Computed values

(2×1)-reconstructed Si(100) surface with each dimer atom capped by a single Br, etch step (*Si)2SiBr2 + H2O(g) → (*Si)SiBr2(OH) + *SiH (H2O breaking the Si-Si back bond; once the site has reacted with 1 Br2), 1.18 nm² cell / HSE06-D3(BJ)//r2SCAN+rVV10 with a ωB97M-V cluster correction (remark: not checked against measurements; includes the strain of a crowded layer; one ligand starts as a bridge to another atom) / adsorption energy of the pre-reaction complex (negative if exothermic) -0.20 eV
Mo on a Si site at the Σ5 (310)[001] symmetric tilt grain boundary of CaF2-type CoSi2, one solute atom per 0.89 nm² / r2SCAN meta-GGA (remark: not checked against measurements; the fracture surfaces are metastable; the host has moments that may be an artifact) / change in Griffith work of interfacial separation per solute atom (Rice-Wang, negative if embrittling), solute at the energetically preferred site on either fracture surface -1.12 eV / change in the Griffith work of interfacial separation due to the solute (most stable site on either fracture surface) -0.20 J/m^2 / FS segregation energy of the solute from a substitutional site in bulk CoSi2, minimum-energy site on either fracture surface (negative = bound) -2.02 eV
Al(C2H5) adsorbed on the Al-terminated Ni2Al3(10-11) surface / rev-vdW-DF2 / net QTAIM charge on the adsorbate 0.34 e / work-function difference between the surface with and without the adsorbate, one adsorbate per 1.21 nm² 0.17 eV / harmonic ν_max of the adsorbate 2986 cm-1
In-Ga-Zn oxide (amorphous, 5:1:6 metal atomic ratio), O atom (bonded to 1 In and 3 Zn; 2.54 Å from the defect) at interstitial H (charge -1; as a hydroxyl; nearest metals Zn at 2.3 Å, Zn at 2.4 Å, Zn at 2.5 Å, In at 2.5 Å and Zn at 2.8 Å) / HSE06 on r2SCAN geometries (remark: such values missed their lab check; a learned potential made the glass; it may ionize in a larger cell; metals trap two of the electrons, and in HSE06 such forms are almost never as stable as charge +1) / ¹⁷O C_Q -1.86 MHz
bond-breaking step H2O2* → OOH* + hydrogen adatom on rhodium (111) with a preadsorbed CO density of 9.9 nm⁻², 1.01 nm² cell / harmonic transition-state theory on RPBE//rev-vdW-DF2 (remark: an adsorbed state may be short-lived) / log10 of the reverse rate coefficient in s⁻¹ per surface site at 300 °C, for unit coverages of the reacting species 6.9
an extra Ga atom in amorphous Ta2O5, Fermi level at mid-gap / PBEsol on r2SCAN geometries (remark: not checked against measurements; a learned potential made the glass) / q of the most stable charge state 3 e
In-Ga-Zn oxide (amorphous, 1:1:2 metal atomic ratio), Zn atom (bonded to 3 O; 3.58 Å from the defect) at an O vacancy (charge 0; the missing O was bonded to 2 Ga and 1 Zn; nearest metals Ga at 1.5 Å, Ga at 1.7 Å, Zn at 2.0 Å, Zn at 3.5 Å and Ga at 3.6 Å) / HSE06 on r2SCAN geometries (remark: such values missed their lab check; a learned potential made the glass) / ⁶⁷Zn C_Q 54.1 MHz
aqueous cleavage of the Si-O bond of SiF-O at a bridgehead of the cage Si(OSiH2O)3SiH (a cluster model of SiO2) by H3PO4, 3 further explicit waters, etchant at 1 mol/L, associative path / ωB97M-V/SMD//B3LYP-D4 (remark: this method missed its lab check) / G(reactant complex) − G(separated reactants) at 25 °C 32.5 kJ mol⁻¹ / activation free energy from the separated reactants to the first transition state (Si–O bond formation) at 25 °C 59.8 kJ mol⁻¹ / ΔG of the adduct intermediate with respect to the separate reactants at 25 °C 47.6 kJ mol⁻¹ / free energy of the second transition state (Si–O bond breaking and hydrogen transfer) with respect to the isolated reactants at 25 °C 61.3 kJ mol⁻¹ / Gibbs energy ΔG of the post-reactive complex relative to the reactants at infinite separation (25 °C) 16.9 kJ mol⁻¹
In-Ga-Zn oxide (amorphous, 3:1:1 metal atomic ratio), O atom (bonded to 4 In; 3.26 Å from the defect) at an O vacancy with one H 2.9 Å away (charge -1; as H on metal; the missing O was bonded to 2 In, 1 Ga and 1 Zn; the metals nearest to the vacant site are Ga at 1.4 Å, In at 2.0 Å, In at 2.2 Å, Zn at 2.4 Å and Ga at 3.2 Å) / r2SCAN meta-GGA (remark: not checked against measurements; a learned potential made the glass; the structure isn't a minimum in HSE06; it may ionize in a larger cell; metals trap two of the electrons, and in HSE06 such forms are almost never as stable as charge +1; without the cell's charged background, about 0.2 eV higher per unit of positive charge; with the core hole its sign may differ) / initial-state oxygen 1s core-electron binding energy minus its mean value in the film without defects 0.42 eV / change in the atom's initial-state O 1s binding energy on introducing the defect 0.02 eV
CH2C(O)CHCC adsorbed on the Al-terminated NiAl(100) surface / RPBE//rev-vdW-DF2 (remark: the same calculation in rev-vdW-DF2 missed its lab check) / ΔE_form with CH4, H2O and H2 gases as the energy reference 6.01 eV
Ge/Sn co-substituted Pca2₁ ZrO2 (Ge on 6.25% of cation sites, Sn on 6.25% of cation sites), stress-free, one quasi-random Zr28Ge2Sn2O64 cell, single domain, axis 1 the long one and 3 along the polarization as counted from fluorite / DFT-LDA (remark: not checked against measurements) / piezoelectric coefficient e33 -2.37 C m⁻² / piezoelectric coefficient e31 -2.27 C m⁻² / piezoelectric coefficient e32 -2.32 C m⁻² / piezoelectric coefficient e15 -0.28 C m⁻² / piezoelectric coefficient e24 0.98 C m⁻²
Pt2Si (I4/mmm), self-supporting film (orientation (001), thickness 1.89 nm), 13 atomic layers, both faces Si-terminated / PBEsol on rescaled r2SCAN geometries (remark: this method missed its lab check on elements' work functions) / WF 4.86 eV
the aqueous cleavage of the Si-O bond of SiF3-OSiF3 (a cluster model of SiO2) by HF2⁻, 3 further explicit waters, etchant at 1 mol/L, associative path / ωB97M-V/SMD//B3LYP-D4 (remark: this method missed its lab check; no saddle was found, so a constrained structure stands in for it) / relative electronic energy of TS1 (Si–F bond forming, separated reactants = 0) -37.3 kJ mol⁻¹
the aqueous cleavage of the Si-C bond of Si(OH)3-CH3 (a cluster model of a low-k organosilicate) by HF, 6 further explicit waters, etchant at 1 mol/L, associative path / B3LYP-D4/C-PCM (remark: this method missed its lab check) / increase in Gibbs energy at 25 °C across the pair of points setting the barrier in ωB97M-V 190.4 kJ mol⁻¹
clean anatase TiO2(101), Cl atom (bonded to Ti of the surface) of reacted SiHCl3 (split into Cl2HSi (on O and Ti) and Cl (on Ti)), coverage 0.86 per nm² / HSE06 ΔSCF on r2SCAN+rVV10 geometries (remark: its lab check passed, but had no case like this; other products may be lower) / Cl 2p3/2 core ionization energy (relative to the vacuum level of the surface with no adsorbate, calibrated using one experimental peak) 203.28 eV
uncovered (111) face of palladium, C atom (bonded to O and Mo, and to 2 Pd of the surface) of intact adsorbed Mo(CO)6, coverage 0.95 per nm² / r2SCAN ΔSCF on r2SCAN+rVV10 geometries (remark: its lab check passed, but had no case like this; at best metastable, as a reacted form is lower) / binding energy of the C 1s photoemission line (zero at the Fermi level, calibrated using one measured line) 285.41 eV
In-Ga-Zn oxide (amorphous, 2:1:1 metal atomic ratio), Ga atom (bonded to 5 O at 1.89 to 2.02 Å), defect-free, quenched sample 8 / r2SCAN meta-GGA (remark: such values missed their lab check; a learned potential made the glass) / ⁷¹Ga quadrupolar coupling constant C_Q 16.7 MHz / asymmetry parameter η of the electric field gradient tensor 0.87
(001) silicon with a nitrided SiO2 dielectric, added O atom (bonded to 1 H at 0.96 Å and 1 Si at 1.61 Å with an angle of 123°; 5.0 Å into the amorphous SiO2 from the interface) at a Si dangling bond (backed by three O) with added OH (charge 0; 5.4 Å into the amorphous SiO2 from the interface) in a stack / HSE06 hybrid DFT (remark: one small model of the interface) / ground-state O partial charge from intrinsic atomic orbitals -0.86 e
Sr/W co-substituted Pca2₁ HfO2 (Sr on 3.12% of cation sites, W on 3.12% of cation sites), stress-free, one quasi-random Hf30SrWO64 cell, uniform polarization reversal through the tetragonal structure / DFT-LDA (remark: not checked against measurements; the tetragonal structure is distorted) / ΔE(reversed − initial), same dopant site occupancy -5.9 meV per formula unit / Ps = ΔP/2 along the c axis 56.1 μC cm⁻²
elementary step SiH3CH3* → CH3* + SiH3* on the Si-terminated tetragonal MoSi2(112) slab bearing 16.9 F per nm², 1.24 nm² cell / harmonic transition-state theory on rev-vdW-DF2 (remark: this method missed its lab check on clean surfaces' barriers; the surface itself rearranges; the layer has a lower arrangement that the search missed; the layer rearranges into a higher form than its reference, and a lower one may exist; may include a further rebuilding of the surface) / log10 k_fwd (s⁻¹) at 200 °C -26.9 / log10 k_fwd (s⁻¹) at 300 °C -20.4 / log10 k_fwd (s⁻¹) at 400 °C -15.8
HfO2(-111) (monoclinic, clean surface), C atom (bonded to H, 2 C and Mg; one of 3 alike) of intact adsorbed MgCp2, coverage 0.76 per nm² / r2SCAN+rVV10 (remark: partly dissociated, with a bond stretched by over 18%) / d(C–H) 1.09 Å / minimum bond distance r_min(C–C) 1.40 Å / d_max(C–C) 1.42 Å / d(C–Mg) 2.39 Å / height along the surface normal, measured from the adsorbate-free slab's topmost heavy atom 2.3 Å
clean C54 TiSi2(001) surface, N atom (bonded to 2 C and Ta; N-C 1.43 to 1.45 Å, N-Ta 2.04 Å; one of 4 alike) of intact adsorbed Ta(NMe2)5, coverage 0.64 per nm² / r2SCAN+rVV10 (remark: the thin slab distorts; the surface is metastable, as it has a lower form; at best metastable, as a reacted form is lower) / height along the surface normal, measured from the adsorbate-free slab's topmost heavy atom 3.7 Å
bare monoclinic ZrO2(-111), S atom (in C4H9S; bonded to C, and to Zr of the surface; accepting an H bond from O) of reacted BuSH (split into C4H9S (on Zr) and H (on O)), coverage 0.75 per nm² / PBEsol ΔSCF on r2SCAN+rVV10 geometries (remark: its lab check passed, but had no case like this; other products may be lower) / S 2p3/2 core ionization energy (relative to the vacuum level of the surface with no adsorbate, calibrated using one experimental peak) 166.52 eV
Mo diffusion along the Σ3 (111)[1-10] symmetric tilt grain boundary in fcc Ir / DFT (PBEsol) (remark: the same calculation in r2SCAN missed its lab check) / E(substitutional Mo) − E(most stable Mo state there) 0.00 eV / excess energy of the Mo_Ir–V_Ir defect complex over the most favorable Mo state there 1.42 eV